First-principles data

DFT (r2SCAN) predicts that MgZn(SO4)2 (P21/c) has an electron effective mass mn* (density of states) of 0.56 mₑ, an electron effective density of states (Nc) at room temperature of 1e+19 cm⁻³, an energy separation between the two lowest conduction bands of 1.76 eV, an effective mass of a hole (m*h) of 3.7 mₑ, a DOS effective mass m*_DOS (holes) of 8.1 mₑ and a valence band effective density of states Nv at room temperature of 5.8e+20 cm⁻³.

r2SCAN+rVV10 gives indium(III) antimonide (InSb) (P42/mnm) an electron effective mass mn* (density of states) of 0.018 mₑ, an electron effective density of states (Nc) at room temperature of 6.2e+16 cm⁻³, an energy separation between the two lowest conduction bands of 0.74 eV, an effective mass of a hole (m*h) of 0.47 mₑ, a DOS effective mass m*_DOS (holes) of 1.0 mₑ and a valence band effective density of states Nv at room temperature of 2.5e+19 cm⁻³. As measured, InSb (F-43m) has a hole mass of 0.39 m_e (density-of-states).

DFT (r2SCAN) predicts that Rb3CoRh2S6 (C2/m) has an electron effective mass mn* (density of states) of 1.8 mₑ, an electron effective density of states (Nc) at room temperature of 6.3e+19 cm⁻³, an energy separation between the two lowest conduction bands of 0.17 eV, an effective mass of a hole (m*h) of 1.5 mₑ, a DOS effective mass m*_DOS (holes) of 5.6 mₑ and a valence band effective density of states Nv at room temperature of 3.4e+20 cm⁻³.

DFT (r2SCAN) predicts that Rb2NaAlO3 (C2/m) has an electron effective mass mn* (density of states) of 0.41 mₑ, an electron effective density of states (Nc) at room temperature of 6.6e+18 cm⁻³, an energy separation between the two lowest conduction bands of 2.22 eV, an effective mass of a hole (m*h) of 9.7 mₑ, a DOS effective mass m*_DOS (holes) of 15 mₑ and a valence band effective density of states Nv at room temperature of 1.4e+21 cm⁻³.

r2SCAN+U+rVV10 predicts that NaTlFe2I8 (C2/m) has an electron effective mass mn* (density of states) of 14 mₑ, an electron effective density of states (Nc) at room temperature of 1.3e+21 cm⁻³, a spacing of the two lowest conduction bands in the spin channel of the CBM of 0.00 eV, an effective mass of a hole (m*h) of 3.8 mₑ, a DOS effective mass m*_DOS (holes) of 4.6 mₑ and a valence band effective density of states Nv at room temperature of 2.5e+20 cm⁻³.

r2SCAN+rVV10 predicts that C10H5FN2 (P-1) has an electron effective mass mn* (density of states) of 2.9 mₑ, an electron effective density of states (Nc) at room temperature of 1.2e+20 cm⁻³, an energy separation between the two lowest conduction bands of 0.42 eV, an effective mass of a hole (m*h) of 3.2 mₑ, a DOS effective mass m*_DOS (holes) of 3.3 mₑ and a valence band effective density of states Nv at room temperature of 1.5e+20 cm⁻³.

r2SCAN+U predicts that RbNa2CeF6 (R3) has an electron effective mass mn* (density of states) of 39 mₑ, an electron effective density of states (Nc) at room temperature of 6.1e+21 cm⁻³, a spacing of the two lowest conduction bands in the spin channel of the CBM of 0.00 eV, a separation between the spin-up and spin-down conduction band minima of 0.52 eV, a DOS effective mass m*_DOS (holes) of 36 mₑ and a valence band effective density of states Nv at room temperature of 5.5e+21 cm⁻³.

r2SCAN+U gives Y2CrSbO7 (Imma) an electron effective mass mn* (density of states) of 0.48 mₑ, an electron effective density of states (Nc) at room temperature of 8.4e+18 cm⁻³, a spacing of the two lowest conduction bands in the spin channel of the CBM of 0.52 eV, a separation between the spin-up and spin-down conduction band minima of 0.04 eV, an effective mass of a hole (m*h) of 2.0 mₑ and a DOS effective mass m*_DOS (holes) of 1.3 mₑ.

DFT (r2SCAN) gives Ba2Nb6O15(TeO3)2 (C2/m) an electron effective mass mn* (density of states) of 2.9 mₑ, an electron effective density of states (Nc) at room temperature of 1.2e+20 cm⁻³, an energy separation between the two lowest conduction bands of 0.00 eV, an effective mass of a hole (m*h) of 4.1 mₑ, a DOS effective mass m*_DOS (holes) of 4.9 mₑ and a valence band effective density of states Nv at room temperature of 2.7e+20 cm⁻³.

r2SCAN+U gives RbKCrO3 (P-1) an electron effective mass mn* (density of states) of 3.1 mₑ, an electron effective density of states (Nc) at room temperature of 1.4e+20 cm⁻³, a spacing of the two lowest conduction bands in the spin channel of the CBM of 0.11 eV, a separation between the spin-up and spin-down conduction band minima of 0.93 eV, an effective mass of a hole (m*h) of 12 mₑ and a DOS effective mass m*_DOS (holes) of 7.9 mₑ.

DFT (r2SCAN) predicts that TlMgF5 (C2/c) has an electron effective mass mn* (density of states) of 0.63 mₑ, an electron effective density of states (Nc) at room temperature of 1.3e+19 cm⁻³, an energy separation between the two lowest conduction bands of 1.76 eV, an effective mass of a hole (m*h) of 10 mₑ, a DOS effective mass m*_DOS (holes) of 19 mₑ and a valence band effective density of states Nv at room temperature of 2.1e+21 cm⁻³.

r2SCAN+rVV10 gives Ba2Sb4SiS10 (P42/mbc) an electron effective mass mn* (density of states) of 0.47 mₑ, an electron effective density of states (Nc) at room temperature of 8.2e+18 cm⁻³, an energy separation between the two lowest conduction bands of 0.17 eV, an effective mass of a hole (m*h) of 1.0 mₑ, a DOS effective mass m*_DOS (holes) of 0.92 mₑ and a valence band effective density of states Nv at room temperature of 2.2e+19 cm⁻³.

r2SCAN+rVV10 predicts that PaOSeI (R3m) has an electron effective mass mn* (density of states) of 17 mₑ, an electron effective density of states (Nc) at room temperature of 1.8e+21 cm⁻³, an energy separation between the two lowest conduction bands of 0.12 eV, an effective mass of a hole (m*h) of 0.75 mₑ, a DOS effective mass m*_DOS (holes) of 1.6 mₑ and a valence band effective density of states Nv at room temperature of 4.9e+19 cm⁻³.

r2SCAN+rVV10 predicts that CsBaTaS4 (P21/m) has an electron effective mass mn* (density of states) of 2.4 mₑ, an electron effective density of states (Nc) at room temperature of 9.2e+19 cm⁻³, an energy separation between the two lowest conduction bands of 0.21 eV, an effective mass of a hole (m*h) of 1.8 mₑ, a DOS effective mass m*_DOS (holes) of 3.7 mₑ and a valence band effective density of states Nv at room temperature of 1.8e+20 cm⁻³.

DFT (r2SCAN) gives Ba3ZnNp2O9 (P-3m1) an electron effective mass mn* (density of states) of 4.7 mₑ, an electron effective density of states (Nc) at room temperature of 2.5e+20 cm⁻³, a spacing of the two lowest conduction bands in the spin channel of the CBM of 0.07 eV, an effective mass of a hole (m*h) of 5.5 mₑ, a DOS effective mass m*_DOS (holes) of 6.5 mₑ and a valence band effective density of states Nv at room temperature of 4.2e+20 cm⁻³.

DFT (r2SCAN) predicts that InGaF6 (R-3) has an electron effective mass mn* (density of states) of 0.51 mₑ, an electron effective density of states (Nc) at room temperature of 9.3e+18 cm⁻³, an effective mass of a hole (m*h) of 6.9 mₑ, a DOS effective mass m*_DOS (holes) of 13 mₑ, a valence band effective density of states Nv at room temperature of 1.1e+21 cm⁻³ and an energy separation between the two highest valence bands of 0.00 eV.

r2SCAN+U predicts that BiZnCrO5 (P21/c) has an electron effective mass mn* (density of states) of 4.9 mₑ, an electron effective density of states (Nc) at room temperature of 2.7e+20 cm⁻³, a spacing of the two lowest conduction bands in the spin channel of the CBM of 0.00 eV, a separation between the spin-up and spin-down conduction band minima of 0.88 eV, an effective mass of a hole (m*h) of 5.5 mₑ and a DOS effective mass m*_DOS (holes) of 6.0 mₑ.

DFT (r2SCAN) predicts that monostrontium ruthenate (SrRuO3) (Cmcm) has an electron effective mass mn* (density of states) of 3.5 mₑ, an electron effective density of states (Nc) at room temperature of 1.7e+20 cm⁻³, a spacing of the two lowest conduction bands in the spin channel of the CBM of 0.00 eV, an effective mass of a hole (m*h) of 2.1 mₑ, a DOS effective mass m*_DOS (holes) of 17 mₑ and a valence band effective density of states Nv at room temperature of 1.7e+21 cm⁻³.

DFT (r2SCAN) gives Cs2Mg2W3O12 (P213) an electron effective mass mn* (density of states) of 1.8 mₑ, an electron effective density of states (Nc) at room temperature of 6.2e+19 cm⁻³, an energy separation between the two lowest conduction bands of 0.04 eV, an effective mass of a hole (m*h) of 22 mₑ, a DOS effective mass m*_DOS (holes) of 19 mₑ and a valence band effective density of states Nv at room temperature of 2e+21 cm⁻³.

DFT (r2SCAN) predicts that Li3TlZn4F12 (Im-3) has an electron effective mass mn* (density of states) of 3.3 mₑ, an electron effective density of states (Nc) at room temperature of 1.5e+20 cm⁻³, an energy separation between the two lowest conduction bands of 1.76 eV, an effective mass of a hole (m*h) of 3.3 mₑ, a DOS effective mass m*_DOS (holes) of 4.7 mₑ and a valence band effective density of states Nv at room temperature of 2.5e+20 cm⁻³.

r2SCAN+rVV10 predicts that BaPmAgTe3 (Cmcm) has an electron effective mass mn* (density of states) of 0.66 mₑ, an electron effective density of states (Nc) at room temperature of 1.3e+19 cm⁻³, an energy separation between the two lowest conduction bands of 0.22 eV, an effective mass of a hole (m*h) of 0.49 mₑ, a DOS effective mass m*_DOS (holes) of 0.58 mₑ and a valence band effective density of states Nv at room temperature of 1.1e+19 cm⁻³.

DFT (r2SCAN) gives RbAmO2(CO3) (P63/mmc) an electron effective mass mn* (density of states) of 19 mₑ, an electron effective density of states (Nc) at room temperature of 2.1e+21 cm⁻³, a spacing of the two lowest conduction bands in the spin channel of the CBM of 0.01 eV, an effective mass of a hole (m*h) of 1.9 mₑ, a DOS effective mass m*_DOS (holes) of 3.0 mₑ and a valence band effective density of states Nv at room temperature of 1.3e+20 cm⁻³.

DFT (r2SCAN) predicts that CdNpO4 (Cmmm) has an electron effective mass mn* (density of states) of 4.3 mₑ, an electron effective density of states (Nc) at room temperature of 2.2e+20 cm⁻³, a spacing of the two lowest conduction bands in the spin channel of the CBM of 0.05 eV, a DOS effective mass m*_DOS (holes) of 24 mₑ, a valence band effective density of states Nv at room temperature of 2.9e+21 cm⁻³ and a valence-band separation Ev1 − Ev2 within the VBM spin channel of 0.67 eV.

DFT (r2SCAN) gives Y4N2S3 (Pnnm) an electron effective mass mn* (density of states) of 1.2 mₑ, an electron effective density of states (Nc) at room temperature of 3.1e+19 cm⁻³, an energy separation between the two lowest conduction bands of 0.00 eV, an effective mass of a hole (m*h) of 1.5 mₑ, a DOS effective mass m*_DOS (holes) of 3.0 mₑ and a valence band effective density of states Nv at room temperature of 1.3e+20 cm⁻³.

r2SCAN+U predicts that MnHfF6 (Fm-3m) has an electron effective mass mn* (density of states) of 0.63 mₑ, an electron effective density of states (Nc) at room temperature of 1.3e+19 cm⁻³, a spacing of the two lowest conduction bands in the spin channel of the CBM of 0.24 eV, a DOS effective mass m*_DOS (holes) of 42 mₑ, a valence band effective density of states Nv at room temperature of 6.9e+21 cm⁻³ and a valence-band separation Ev1 − Ev2 within the VBM spin channel of 0.00 eV.

DFT (r2SCAN) predicts that Bi3ReO8 (I213) has an electron effective mass mn* (density of states) of 18 mₑ, an electron effective density of states (Nc) at room temperature of 1.9e+21 cm⁻³, an energy separation between the two lowest conduction bands of 0.00 eV, an effective mass of a hole (m*h) of 4.7 mₑ, a DOS effective mass m*_DOS (holes) of 3.7 mₑ and a valence band effective density of states Nv at room temperature of 1.8e+20 cm⁻³.

DFT (r2SCAN) gives zirconium oxide (ZrO2) (P42/nmc) an electron effective mass mn* (density of states) of 1.0 mₑ, an electron effective density of states (Nc) at room temperature of 2.5e+19 cm⁻³, an energy separation between the two lowest conduction bands of 0.45 eV, an effective mass of a hole (m*h) of 1.8 mₑ, a DOS effective mass m*_DOS (holes) of 8.0 mₑ and a valence band effective density of states Nv at room temperature of 5.7e+20 cm⁻³.

DFT (r2SCAN) predicts that La3Si6N11 (P4bm) has an electron effective mass mn* (density of states) of 5.8 mₑ, an electron effective density of states (Nc) at room temperature of 3.5e+20 cm⁻³, an energy separation between the two lowest conduction bands of 0.00 eV, an effective mass of a hole (m*h) of 1.6 mₑ, a DOS effective mass m*_DOS (holes) of 1.6 mₑ and a valence band effective density of states Nv at room temperature of 5.1e+19 cm⁻³.

DFT (r2SCAN) predicts that zinc(II) nitrate (Zn(NO3)2) (Pa-3) has an electron effective mass mn* (density of states) of 29 mₑ, an electron effective density of states (Nc) at room temperature of 3.8e+21 cm⁻³, an energy separation between the two lowest conduction bands of 0.00 eV, an effective mass of a hole (m*h) of 4.6 mₑ, a DOS effective mass m*_DOS (holes) of 8.4 mₑ and a valence band effective density of states Nv at room temperature of 6.1e+20 cm⁻³.

DFT (r2SCAN) predicts that CsRb2OsO4 (I-4m2) has an electron effective mass mn* (density of states) of 6.1 mₑ, an electron effective density of states (Nc) at room temperature of 3.7e+20 cm⁻³, a spacing of the two lowest conduction bands in the spin channel of the CBM of 0.21 eV, an effective mass of a hole (m*h) of 28 mₑ, a DOS effective mass m*_DOS (holes) of 19 mₑ and a valence band effective density of states Nv at room temperature of 2.2e+21 cm⁻³.

r2SCAN+U predicts that YFeO4 (I41/amd) has an electron effective mass mn* (density of states) of 3.1 mₑ, an electron effective density of states (Nc) at room temperature of 1.4e+20 cm⁻³, a spacing of the two lowest conduction bands in the spin channel of the CBM of 0.00 eV, a separation between the spin-up and spin-down conduction band minima of 0.97 eV, an effective mass of a hole (m*h) of 1.1 mₑ and a DOS effective mass m*_DOS (holes) of 0.79 mₑ.

r2SCAN+rVV10 gives C10H10N6 (P-1) an electron effective mass mn* (density of states) of 8.0 mₑ, an electron effective density of states (Nc) at room temperature of 5.7e+20 cm⁻³, an energy separation between the two lowest conduction bands of 0.00 eV, an effective mass of a hole (m*h) of 4.5 mₑ, a DOS effective mass m*_DOS (holes) of 8.6 mₑ and a valence band effective density of states Nv at room temperature of 6.4e+20 cm⁻³.